Calculated properties

α-quartz germania, hydrogen–vacancy complex (H$_{i}$–V$_{Ge}$), charge -1, C1 symmetry, local vibrational mode: the highest of 5, mainly a stretch of O-H by DFT-r2SCAN (remark: rough, as the stretch pulls hard on its neighbours) => deuterium isotopic shift Δν in the harmonic approximation (D substituted for the defect H) -756.7 cm⁻¹, harmonic frequency ratio r = ω(H)/ω(D) for deuterium substitution of the defect's hydrogen 1.368, harmonic wavenumber shift Δν for ¹⁸O-for-¹⁶O substitution at one oxygen atom 1.02 Å from the defect's hydrogen -10.1 cm⁻¹
Si(111), with one H on each top Si atom, etch step (*Si)GeBr3 + H(g) → *Si• + GeHBr3(g) (H• breaking the last Ge-Si back bond, from the Ge side), 1.15 nm² cell by rev-vdW-DF2//r2SCAN+rVV10 (remark: r2SCAN+rVV10 missed its lab check on barriers; its electronic state is in doubt; semilocal DFT tends to lower or remove radicals' barriers) => E$_{TS}$ − E$_{products}$(ads) 0.99 eV
SiO$_{2}$/Si$_{0.75}$Ge$_{0.25}$(110) strained to Si, O atom (bonded to 2 Si at 1.59 to 1.72 Å with an angle of 133°; 2.3 Å from the defect's centre; 1.2 Å into the amorphous SiO2 from the interface) at interstitial H (charge -1; 0.1 Å into the Si0.75Ge0.25 from the interface) in a stack by r2SCAN ΔSCF on HSE06 geometries (remark: atoms' shifts narrowly missed their lab check; one small model of the interface) => O 1s core-level shift relative to the same atom in the defect-free structure -1.26 eV
wurtzite AlN with 16.7% Zn and 16.7% Si on the cation sublattice, (0001)-oriented film at +3% epitaxial strain, biaxial, one Al$_{32}$Zn$_{8}$Si$_{8}$N$_{48}$ special quasirandom structure, uniform switching through the hexagonal layered (h-BN-type) phase by DFT-PBEsol (remark: not checked against measurements) => energy barrier for polarization reversal 283.6 meV per formula unit, ΔE between final and initial polarization states, E$_{final}$ − E$_{initial}$, with dopants kept on their original sites -0.2 meV per formula unit, spontaneous polarisation along c, taken as half the switched charge 124.0 μC/cm2
Al(CH$_{3}$CH(CH$_{3}$)O)(CH$_{3}$)(NH$_{2}$) + NH$_{3}$ → Al(CH$_{3}$CH(CH$_{3}$)O)(NH$_{2}$)$_{2}$ + CH$_{4}$ (gas phase) by ωB97M-V//ωB97X-D3(BJ) (remark: this method missed its lab check on activation energies) => activation enthalpy at 298 K relative to the separated reactants on the singlet surface 38.8 kJ/mol
clean ($\bar{1}$11) facet of m-HfO$_{2}$, band of the C-H stretch of CH3 bonded to N (the higher in wavenumber of 2 such; one mode per cell) at the reacting site after the step SiMe2(NMe2)2 → SiMe2(NMe2)* + NMe2*, lateral cell size 1.3 nm² by r2SCAN+rVV10 (remark: not checked against measurements; the product may have lower forms) => surface-normal component of the infrared intensity per cell 0.4 km/mol
bare W(110), N atom (in C6H14N; bonded to 2 C, and to 2 W of the surface) of the adsorbed product of the step SiH3(NiPr2) → SiH3* + NiPr2*, coverage 0.88 per nm² by PBEsol ΔSCF on r2SCAN+rVV10 geometries (remark: its lab check passed, but had no case like this; the product may have lower forms) => N 1s core-level binding energy (CLBE, Fermi-level reference, aligned to one measured peak) 398.54 eV
fully strained Al$_{0.25}$Ga$_{0.75}$N epilayer on GaN(0001), Ga atom (bonded to 3 N at 1.88 to 1.89 Å and 1 F at 2.19 Å; bonded to the added F; 0.9 Å into the GaN from the interface at the Ga face (0001) of GaN) at an N vacancy with added F (charge +2; 1.6 Å into the GaN from the interface at the Ga face (0001) of GaN) in a stack by HSE06 ΔSCF (remark: atoms' shifts narrowly missed their lab check; one small model of the interface; the alloy is an ordered stand-in) => Ga 2p XPS chemical shift relative to the average binding energy inside defect-free GaN 1.66 eV
V_O defect in amorphous In-Ga oxide, In/Ga = 1/2, 180-atom supercell, sample 4 by DD-PBE0 (remark: a learned potential made the glass; not checked against measurements) => thermodynamic (+2/0) level measured downwards from the conduction band minimum, with the site optimized separately for each charge state 0.16 eV
MgO (magnesia) [Fm$\bar{3}$m], hydrogen–gallium complex (H$_{i}$–Ga$_{Mg}$), charge +1, spin 1/2, about C4v symmetry, nucleus: Mg with 6 O at 2.08 to 2.12 Å, 4.46 Å from the atom with the most spin, mean of 4 alike by DFT-HSE06 (remark: this charge is never the stable one) => magnesium-25 quadrupole coupling constant eQV_zz/h -1.07 MHz, asymmetry of the EFG tensor 0.70, N↑ − N↓ in the atom's Voronoi cell 0.006 electrons, s contribution to the site's PAW-sphere spin magnetisation 0.001 electrons, p contribution to the site's PAW-sphere spin magnetisation 0.001 electrons, d-projected spin magnetization within the atom's PAW sphere 0.001 electrons
surface reaction Si$_{3}$H$_{8}$(ad) → SiH$_{3}$SiHSiH$_{3}$(ad) + H(ad) on the Si termination of C54-TiSi$_{2}$(111) in the presence of 5.9 preadsorbed I atoms per nm², simulation cell of 1.36 nm² in the surface plane by RPBE//rev-vdW-DF2 (remark: not checked against measurements; it may split as it lands; the surface itself rearranges; the layer rearranges into a higher form than its reference, and a lower one may exist; the layer has a lower arrangement that the search missed) => reaction energy with each species adsorbed separately 1.29 eV
a-InGaZnO$_{4}$ at a low density of 4.75 g/cm³, In atom (neighbours O at 2.12, 2.16, 2.18 and 2.31 Å; nearest metal Ga at 3.01 Å; 2.99 Å from the defect) with the most spin in its sphere at an O vacancy holding one H (charge 0; as H on metal; the missing O was bonded to 3 In; nearest metals In at 2.3 Å, In at 2.3 Å, In at 3.0 Å, Zn at 3.2 Å and Ga at 3.2 Å) by LAK on r2SCAN geometries (remark: not checked against measurements; a learned potential made the glass; the isotropic part lacks core polarization; this form is never the stable one in HSE06) => a$_{iso}$(¹¹⁵In) 5793 MHz, A$_{min}$(¹¹⁵In) (hyperfine principal value of smallest magnitude) 5701 MHz, principal hyperfine parameter A$_{ii}$ of ¹¹⁵In (second largest in magnitude) 5720 MHz, principal ¹¹⁵In hyperfine coupling constant of greatest magnitude 5958 MHz
W adatom on pseudomorphic 2 ML Ru/Rh(111) by transition-state theory on r2SCAN+rVV10 with PBEsol's prefactor (remark: not checked against measurements; the slab's magnetism may be an artefact; the added element's arrangement is assumed) => single-path hopping rate in the most favourable direction at 25 °C 13 s⁻¹, single-path hopping rate in the most favourable direction at 100 °C 2400 s⁻¹, single-path hopping rate in the most favourable direction at 250 °C 910000 s⁻¹, single-path hopping rate in the most favourable direction at 400 °C 2.5e+07 s⁻¹
one Pd-for-Si substitution 1.4 Å deep in NiSi$_{2}$(111) with Si termination by BEEF-vdW on rescaled rev-vdW-DF2 geometries (remark: the same calculation in rev-vdW-DF2 missed its lab check on pure metals) => Pd-for-Si substitution energy vs. solid palladium and silicon -0.07 eV, ΔE$_{seg}$ (this site minus the equivalent site at 4.6 Å depth) 0.43 eV
GaAlAs$_{2}$:Si (P-4m2, [Si] = 3.4×10²⁰ cm⁻³, 1.56% of As sites), ordered alloy, periodic dopants in charge state q = 0, undoped lattice parameters from r2SCAN, w/o SOC by LAK on r2SCAN geometries (remark: the same calculation in HSE06 missed its lab check) => calculated energy gap change due to doping, between the band edges of host character -0.060 eV
an SnS-type monolayer of Si2SeTe (Si and Se above, Si and Te below), uniform polarization reversal at fixed lattice, at the transition state by r2SCAN+rVV10 (remark: not checked against measurements) => shortest Si–Se interatomic distance for Si with 5 neighbours 2.37 angstrom, longest Si–Se contact around Si in 5-fold coordination 3.32 angstrom, shortest Si–Te interatomic distance for Si with 5 neighbours 2.65 angstrom, longest Si–Te contact around Si in 5-fold coordination 3.22 angstrom